Simulation summary

At the HSE06 hybrid DFT level, 2H-SiC shows a computed VBM–CBM gap of 3.15 eV. Measurements on it find a band gap of 3.3 eV (2H, 298 K, indirect, approximate).